Calculated properties

amorphous InZnO_x (In/Zn = 1/2), O atom (bonded to 1 In and 3 Zn at 1.90 to 2.32 Å), pristine structure from quench run 7
functional: HSE06 on r2SCAN geometries
remark: such values missed their lab check; a learned potential made the glass
¹⁷O quadrupole coupling C_Q (eQV_zz/h): 3.11 MHz

the reaction Rh(EtCp)(chd)* + H* → Rh(chd)* + EtCpH* on Rh(211), EtCpH: 1-ethylcyclopentadiene, chd: 1,3-cyclohexadiene
functional: harmonic transition-state theory on RPBE//rev-vdW-DF2
remark: the path may rise further; only an estimate, as no saddle converged
common logarithm of the rate constant of the back reaction in s⁻¹ per site, at 300 °C and unit coverages: -24.6

(21-34) twin interface in hcp Hf
functional: LAK + Landauer transport
remark: the same calculation in r2SCAN missed its lab check
area-specific resistance: 2.08 fΩ m²
mean electron reflectance: 52.2 %
Landauer–Büttiker conductance per unit area: 0.2511 ×10¹⁵ S/m²

wurtzite GaN [P63mc], interstitial Be, charge +2, C3v symmetry, local vibrational mode: the 2nd highest of 3, in a phonon gap
functional: r2SCAN
remark: its lab check passed, but had no case like this
harmonic wavenumber: 483 1/cm

the reaction N2H4* + F* → NH2NH* + HF* on Ru(0001) precovered with 11.8 F per nm², 1.02 nm² cell
functional: optB88-vdW//rev-vdW-DF2
remark: not checked against measurements; an adsorbed state may be short-lived
ΔEr (each adsorbed species calculated separately): -0.01 eV

Ir [Fm-3m, cubic], I randomly substituted for Ir, 5.8 for every 100 atomic sites of the perfect crystal
functional: PBEsol
g(EF), electronic density of states per atom at the Fermi level: 0.94 states/(eV atom)

H3O⁺-promoted hydrolysis of the Ge–O bond of the SiGe oxide model cluster Ge(OH)3-OSiH3 in water, 1 M etchant, 2 more waters treated explicitly, associative channel
functional: PBE0-D3(BJ)/SMD//B3LYP-D4
remark: this method missed its lab check; the change with temperature is unreliable; probably too high, as the hydronium must stay beside the bond
log10 of the reaction rate per bond in 1/s from the Eyring equation at 80 °C with 1 M etchant: 2.6
log10 of the reaction rate per bond in 1/s from the Eyring equation at 160 °C with 1 M etchant: 2.7

the reaction Co(EtCp)2* → Co(EtCp)* + (EtCp)* on Si-terminated CoSi2(111) precovered with 16.1 Si per nm², 1.49 nm² cell
functional: RPBE//rev-vdW-DF2
remark: DFT didn't follow the whole path
Ea from the adsorbed reactant: 1.89 eV
transition-state energy relative to the gas-phase reactant: 1.50 eV

1:6 reaction of gaseous TiF4 and SiH3Cl yielding one formula unit of solid TiSi2 plus SiF4(g), 3 SiH2Cl2(g) and 6 H2(g)
functional: ωB97M(2) with measured sublimation enthalpies and rev-vdW-DF2's formation energy of the solid
remark: the same calculation in ωB97M-V missed its lab check
reaction enthalpy at 298 K: -2.51 eV

In-Ga-Zn oxide (amorphous, 2:1:3 metal atomic ratio), Ga atom (bonded to 4 O; 3.26 Å from the defect) at an O vacancy holding one H (charge +1; as H on metal; the missing O was bonded to 1 Ga and 2 Zn; nearest metals Ga at 1.8 Å, Zn at 1.9 Å, Zn at 2.1 Å, Zn at 2.9 Å and Ga at 3.3 Å)
functional: r2SCAN
remark: such values missed their lab check; a learned potential made the glass
quadrupole interaction constant C_Q of the ⁷¹Ga nucleus: 9.2 MHz
ηQ: 0.26

HfZrO4 [Pc, monoclinic], gallium–vacancy complex (Ga_Hf–V_O), polar orthorhombic phase, Hf and Zr in alternate (001) planes, charge 0, spin 1/2, on the O site with 2 Hf and 1 Zr at a mean 2.11 Å, about C1 symmetry, nucleus: O with 1 Ga at 2.06 Å, 2 Zr at 2.14 to 2.28 Å and 1 Hf at 2.21 Å, 2.06 Å from the atom with the most spin
functional: DD-PBE0 on HSE06 geometries
remark: this charge is never the stable one
isotropic ¹⁷O hyperfine constant A_iso: -44.5 MHz
anisotropic part b of the ¹⁷O hyperfine interaction (A∥ = a_iso + 2b): -6.36 MHz
eQV_zz/h at the ¹⁷O nucleus: -1.74 MHz
spin-up minus spin-down electron count in the atom's Voronoi cell: 0.046 electrons

reaction Si2H6* + F* → SiH3SiH2* + HF* on Si-terminated PtSi(011) (axes b < a < c) precovered with 5.1 F per nm², slab cell with a surface area of 1.58 nm²
functional: rev-vdW-DF2
remark: this method missed its lab check on clean surfaces' barriers; the surface itself rearranges; only an estimate, as no saddle converged
activation barrier for the back reaction starting from separately adsorbed products: 1.16 eV

a-SiC:H (42 at.% H, Si40C44H60), reaction Si-C + HBr → Si-Br + H-C of one molecule with one Si-C bond, attack at Si in 4-fold C coordination, breaking a typical 1.88 Å bond to C, which has 2 H and 2 Si nearest neighbors and bond angles of 107°, 108° and 111° with that bond
functional: r2SCAN on r2SCAN+rVV10 geometries
remark: barely checked against measurements; the glass is a bond-switching model; probably about 0.2 eV too low, to judge by coupled cluster on molecules; a higher saddle may lie on the way
TS energy (relative to the isolated molecule and bare glass): 2.38 eV
E_act with respect to the molecule's most favorable state next to the bond: 2.34 eV

In-Ga-Zn oxide (amorphous, 1:3:2 metal atomic ratio), Ga atom (bonded to 4 O; 3.25 Å from the defect) (the 3rd highest in coupling of 3 such) at interstitial H (charge -1; as a hydroxyl; nearest metals Ga at 2.4 Å, Zn at 2.4 Å, In at 2.7 Å, Ga at 3.0 Å and Ga at 3.0 Å)
functional: HSE06 on r2SCAN geometries
remark: such values missed their lab check; a learned potential made the glass; metals trap two of the electrons, and in HSE06 such forms are almost never as stable as charge +1; the sign means little, as η is near 1
quadrupole interaction constant C_Q of the ⁷¹Ga nucleus: -19.5 MHz

(111) SrF2 surface, reaction Sr* + 2 F* + PMe3(g) → Sr vacancy + SrF2(PMe3)(g) at a top Sr atom (originally bonded to 7 F), 1.29 nm² slab cell
functional: ωB97M-V//r2SCAN+rVV10
remark: not checked against measurements
overall ΔE per removed atom: 6.13 eV

a single Co adatom on Ta(110) with Zn in a quarter of its top layer
functional: r2SCAN+rVV10
remark: this method missed its lab check on metal adatoms; functionals disagree on its spin; the added element's arrangement is assumed
ΔE_ads from the free atom (negative = exothermic): -4.521 eV

an adlayer of atomic N on Si/Ti-terminated Ti5Si3(0001), 1.44 nm² cell
functional: rev-vdW-DF2
remark: not checked against measurements; the surface itself rearranges; may be far too high, as forms that rebuild the surface were set aside
E_f per adsorbate at 16.7 nm⁻² (average, referenced to N2(g)): -1.56 eV

the first transition state in the aqueous cleavage of the Ge-O bond of Ge(OH)F2-OSiH3 (a cluster model of SiGe's oxide) by HF, 3 further explicit waters, etchant at 1 mol/L, associative path; at this point: Ge-F forms and 2 H transfers
functional: ωB97M-V/SMD//B3LYP-D4
Wiberg bond order (WBO) of the germanium–oxygen bond to the leaving group: 0.75
IAO charge on the central Ge atom: 1.88 e
IAO atomic charge on the departing O atom: -0.96 e
WBI(Ge–F, forming): 0.14

sub-surface interstitial S below Ni(100) in its ferromagnetic state, 1.8 S nm⁻², minimum-energy site for 2.15 Å ≤ depth ≤ 4.3 Å
functional: r2SCAN+rVV10 on rescaled rev-vdW-DF2 geometries
remark: the same calculation in rev-vdW-DF2 missed its lab check on pure metals; a host atom moved far off its site
absorption energy E_abs (S from gaseous H2S minus H2, negative values exothermic): 1.46 eV
ΔE vs. S(ads): 4.39 eV

SiH3SiH2 adsorbate on the Co/Si-terminated CoSi(100) slab with a pre-existing Si adlayer of 13.7 atoms nm⁻², slab cell with a surface area of 1.17 nm²
functional: RPBE//rev-vdW-DF2
remark: the same calculation in rev-vdW-DF2 missed its lab check on clean surfaces
E_f (vs. SiH4(g), H2(g)): -0.46 eV
coverage-induced change in adsorption energy from the clean surface (positive if weaker): 1.05 eV

Ag substituting for Al at the Σ3 (111)[1-10] symmetric tilt grain boundary in CsCl-type NiAl, GB solute coverage = 1.76 atoms nm⁻²
functional: r2SCAN + Landauer transport
remark: this method missed its lab check on pure metals' clean boundaries; may not be converged
added area-specific resistance vs. the undoped boundary: 0.079 fΩ m²
area-specific resistance: 0.778 fΩ m²
mean electron reflectance: 45.7 %
Landauer–Büttiker conductance per unit area: 0.5869 ×10¹⁵ S/m²

amorphous GaZnO_x (Ga/Zn = 1/1), O atom (bonded to 1 Ga and 3 Zn; 3.13 Å from the defect) at an O vacancy holding one H (charge +1; as H on metal; the missing O was bonded to 1 Ga and 3 Zn; nearest metals Zn at 1.9 Å, Zn at 1.9 Å, Ga at 2.0 Å, Zn at 2.4 Å and Zn at 3.7 Å)
functional: LAK on r2SCAN geometries
remark: such values missed their lab check; a learned potential made the glass
¹⁷O quadrupole coupling C_Q (eQV_zz/h): 1.25 MHz

CH2CHNH2_ads → CHCHNH2_ads + H_ads on aluminum-terminated Ni2Al3(10-11)
functional: harmonic transition-state theory on RPBE//rev-vdW-DF2
remark: a much lower path may exist
lg(k_fwd/s⁻¹) at 200 °C: -1.1
lg(k_fwd/s⁻¹) at 300 °C: 1.5
lg(k_fwd/s⁻¹) at 400 °C: 3.3
common logarithm of the rate constant of the back reaction in s⁻¹ per site, at 300 °C and unit coverages: 3.1
log10 of the fraction of gas-phase collisions with the surface that lead to reaction at 300 °C: -3.9

an extra C atom in amorphous TaC, in one cell, at the highest saddle of the easiest endless path, with nearby atoms Ta 2.03, Ta 2.04, Ta 2.05, C 2.06, Ta 2.15 Å away
functional: r2SCAN
remark: a learned potential made the glass
ν_imag of C, frozen host, lowest of three modes: 144 1/cm
partial-Hessian vibrational frequency (only the C atom displaced, middle of three modes): 668 1/cm
wavenumber of the highest of three localised carbon modes in a rigid host: 786 1/cm